Simulation summary

HSE06 predicts that Cl added to a regular C-C bond near the SiO2/4H-SiC polar-face interface (model 4) (interface 1 (SiO2 on the silicon face, (0001), of 4H-SiC), 1.1 Å into the 4H-SiC) (remark: one site in one model; the defect moves or rebonds away from this site; the passivant doesn't stay bonded at the defect; not checked against measurements) has a binding energy E_b referenced to an isolated Cl atom, positive for a bound state, with the defect charge unchanged at +1 of 2.15 eV and a binding energy with respect to free atomic chlorine (positive when bound) for E_F at the valence band edge of 4H-SiC of 1.07 eV.
HISS predicts that an arsenic vacancy with Cl added, close to the interface between Al2O3 and As-terminated In0.5Ga0.5As(001) (1.1 Å below the upper Al2O3/As-terminated In0.5Ga0.5As(001) interface (interface 1), in the In0.5Ga0.5As) (remark: one site in one model; not checked against measurements) has a binding energy E_b referenced to an isolated Cl atom, positive for a bound state, with the defect charge unchanged at +2 of 4.35 eV, a binding energy E_b referenced to an isolated Cl atom, positive for a bound state, with the defect charge unchanged at +1 of 3.48 eV, a Cl binding energy E_b (free-atom reference, E_F at the In0.5Ga0.5As VBM, positive = bound) of 3.68 eV, a binding energy with respect to free atomic chlorine for a mid-gap Fermi level in In0.5Ga0.5As (positive means favourable) of 4.03 eV and an energy released on binding a free Cl atom with the Fermi level at the bottom of the In0.5Ga0.5As conduction band of 3.61 eV.